{"compound": "Mn2VO5", "space_group": "C2/c, #15", "method": "r2SCAN+U and HSE06", "ion-clamped dielectric constant": 5.24, "ε_ion": 9.73, "n": 2.29, "birefringence magnitude": 0.232, "normal-incidence reflectance below the band gap": 0.154, "αe [Å³ per formula unit]": 13.8}
{"compound": "ZnW2O6", "space_group": "Cc, #9", "method": "r2SCAN+U and PBEsol+U", "ion-clamped dielectric constant": 6.46, "ε_ion": 25.6, "n": 2.54, "birefringence magnitude": 0.154, "normal-incidence reflectance below the band gap": 0.189, "αe [Å³ per formula unit]": 16.4}
{"compound": "Ta3O7F", "space_group": "Cmmm", "method": "r2SCAN meta-GGA", "remark": "has imaginary modes", "ion-clamped dielectric constant": 5.09, "n": 2.26, "birefringence magnitude": 0.411, "normal-incidence reflectance below the band gap": 0.149, "αe [Å³ per formula unit]": 18.3, "highest polar longitudinal optical phonon frequency [1/cm]": 963}
{"compound": "Ti3O3N2", "space_group": "Cm, #8", "method": "r2SCAN meta-GGA", "ion-clamped dielectric constant": 7.88, "ε_ion": 31.5, "n": 2.81, "birefringence magnitude": 0.462, "normal-incidence reflectance below the band gap": 0.225, "αe [Å³ per formula unit]": 15.1}
{"compound": "WMo2Se6", "space_group": "P-6m2, #187", "method": "HSE06 hybrid DFT", "ion-clamped dielectric constant": 11.5, "n": 3.40, "birefringence magnitude": 1.478, "normal-incidence reflectance below the band gap": 0.297, "αe [Å³ per formula unit]": 35.6}
{"compound": "W3Se2S4", "space_group": "P3m1, #156", "method": "r2SCAN and r2SCAN+rVV10", "ion-clamped dielectric constant": 10.6, "ε_ion": 0.06, "n": 3.26, "birefringence magnitude": 1.405, "normal-incidence reflectance below the band gap": 0.281, "αe [Å³ per formula unit]": 31.9}
{"compound": "GdAlO3 perovskite", "space_group": "Pnma", "method": "HSE06 hybrid DFT", "ion-clamped dielectric constant": 3.92, "n": 1.98, "birefringence magnitude": 0.028, "normal-incidence reflectance below the band gap": 0.108, "αe [Å³ per formula unit]": 6.10}
{"compound": "beta-BaCu4S3", "method": "r2SCAN meta-GGA", "remark": "has imaginary modes", "ion-clamped dielectric constant": 9.19, "ε_ion": 12.3, "n": 3.03, "birefringence magnitude": 0.449, "normal-incidence reflectance below the band gap": 0.254, "αe [Å³ per formula unit]": 25.1}
{"compound": "AlCrMoO6", "space_group": "P42nm, #102", "method": "HSE06 hybrid DFT", "ion-clamped dielectric constant": 5.64, "n": 2.37, "birefringence magnitude": 0.110, "normal-incidence reflectance below the band gap": 0.166, "αe [Å³ per formula unit]": 13.0}
{"compound": "MgBeO2", "space_group": "Pna21, #33", "method": "HSE06 hybrid DFT", "ion-clamped dielectric constant": 2.84, "n": 1.68, "birefringence magnitude": 0.011, "normal-incidence reflectance below the band gap": 0.065, "αe [Å³ per formula unit]": 3.28}
{"compound": "Ca2GaNbO6", "space_group": "C2/m, #12", "method": "r2SCAN meta-GGA", "ion-clamped dielectric constant": 4.42, "ε_ion": 29.8, "n": 2.10, "birefringence magnitude": 0.018, "normal-incidence reflectance below the band gap": 0.126, "αe [Å³ per formula unit]": 14.7}
{"compound": "Ba3SrGe2O8", "space_group": "P-3m1", "method": "HSE06 hybrid DFT", "ion-clamped dielectric constant": 3.25, "n": 1.80, "birefringence magnitude": 0.075, "normal-incidence reflectance below the band gap": 0.082, "αe [Å³ per formula unit]": 24.3}
{"compound": "BaBiAlO4", "space_group": "P21/m, #11", "method": "r2SCAN meta-GGA", "ion-clamped dielectric constant": 3.55, "ε_ion": 8.89, "n": 1.88, "birefringence magnitude": 0.026, "normal-incidence reflectance below the band gap": 0.094, "αe [Å³ per formula unit]": 13.5}
{"compound": "LaBSe3", "space_group": "Pna21", "method": "r2SCAN meta-GGA", "ion-clamped dielectric constant": 6.93, "ε_ion": 8.97, "n": 2.63, "birefringence magnitude": 0.127, "normal-incidence reflectance below the band gap": 0.202, "αe [Å³ per formula unit]": 19.3}
{"compound": "SrS4O13", "space_group": "C2/c, #15", "method": "r2SCAN meta-GGA", "ion-clamped dielectric constant": 2.46, "ε_ion": 4.54, "n": 1.57, "birefringence magnitude": 0.049, "normal-incidence reflectance below the band gap": 0.049, "αe [Å³ per formula unit]": 19.0}
{"compound": "Pb3ZrTi2O9", "space_group": "Pmm2", "method": "r2SCAN meta-GGA", "ion-clamped dielectric constant": 5.84, "ε_ion": 78.2, "n": 2.42, "birefringence magnitude": 0.069, "normal-incidence reflectance below the band gap": 0.172, "αe [Å³ per formula unit]": 30.1}